{"formula": "RhPt3 intermetallic", "sg": "P4/mmm, No. 123", "xc": "PBEsol", "e-ph resistivity at 300 K (I ∥ ab) [μΩ·cm]": 9.297, "e-ph resistivity at 300 K (I ∥ c) [μΩ·cm]": 10.49, "electron-phonon coupling strength λ": 0.512, "electron MFP at 300 K [nm]": 4.605}
{"formula": "Sr3SSe2", "sg": "Immm", "xc": "r²SCAN", "harmonic average of the effective mass of holes over crystal directions [m0]": 0.501}
{"formula": "Ge3Si", "sg": "P-3m1", "xc": "PBEsol+SOC", "E_f [eV/atom]": 0.02}
{"formula": "Ge2Si5C", "sg": "Cmm2, No. 35", "xc": "WC", "density of states N(E) averaged over approximately EF ± 0.2 eV [states/eV per atom]": 0.065}
{"formula": "nickel silver antimonide Ni4AgSb", "sg": "C2/m, No. 12", "xc": "r²SCAN", "crystallographic density Dx [g/cm3]": 9.880, "⟨dNN⟩ [Å]": 2.569, "a [Å]": 4.460, "b-axis length [Å]": 8.063, "lattice parameter c [Å]": 4.435, "conventional unit-cell parameter β [deg]": 101.9}
{"formula": "AlNbO4 (aluminum niobate)", "sg": "P2/c, No. 13", "xc": "PET-OMAD-S (machine-learned potential)", "G_VRH [GPa]": 81.26, "isotropic Young's modulus in the Voigt–Reuss–Hill (VRH) scheme [GPa]": 215.3, "ΔE (vs. C2/m phase) [meV/atom]": 13.19, "ν_VRH": 0.325, "longitudinal sound speed in the polycrystalline material [km s⁻¹]": 7.852, "transverse elastic wave velocity in the polycrystal [km s⁻¹]": 4.003}
{"formula": "cesium sodium bismuth bromide CsNa2BiBr6", "sg": "R3, No. 146", "case": "-2.4% biaxial strain in the (0001) plane", "xc": "HSE06+BSE", "binding energy E_bind of the lowest momentum-direct exciton [eV]": 1.172, "optical gap (lowest bright exciton) [eV]": 3.370, "n(589 nm) with excitonic effects": 2.160}
{"formula": "CaLa2AgAl3Ge2", "sg": "Amm2", "xc": "rev-vdW-DF2", "density of states N(E) averaged over approximately EF ± 0.2 eV [states/eV per atom]": 0.457}
{"formula": "RbK4AuBi2 intermetallic", "sg": "R-3m, No. 166", "xc": "HISS", "theoretical smallest direct gap [eV]": 1.301}
{"formula": "cobalt iridium nickel silicide Co5IrNi2Si4", "sg": "I-42m, No. 121", "xc": "r²SCAN+rVV10", "E_f [eV/atom]": -0.20}
{"formula": "scheelite-type hafnium germanate", "case": "+2.4% uniaxial strain along [100]", "xc": "MN15", "theoretical smallest direct gap [eV]": 8.248}
{"formula": "LuO3", "sg": "Cmcm", "case": "+2% biaxial strain in the (001) plane", "xc": "TM", "density of states N(E) averaged over approximately EF ± 0.2 eV [states/eV per atom]": 1.087}
{"formula": "Sc2ZnAl3 intermetallic", "sg": "R-3m, No. 166", "case": "+1.5% biaxial strain in the (0001) plane", "xc": "PET-OMat-S (machine-learned potential)", "minimum optical phonon frequency ω_min at the Γ point (imaginary modes negative) [cm⁻¹]": 104.4}
{"formula": "LaNiAl4Ge2", "sg": "R-3m", "case": "-2% biaxial strain in the (0001) plane", "xc": "r²SCAN", "density of states N(E) averaged over approximately EF ± 0.2 eV [states/eV per atom]": 0.191, "total energy per atom referenced to zero strain [meV/atom]": 9.996, "average in-plane normal stress (+ tensile, − compressive) [GPa]": -4.290}
{"formula": "ordered HgSe0.2Te0.8", "sg": "I-4, No. 82", "xc": "PBEsol", "bulk modulus K [GPa]": 44}
{"formula": "InNb4B2P", "sg": "P-6m2, No. 187", "xc": "MACE-MPA-0 (machine-learned potential)", "bulk modulus K [GPa]": 176}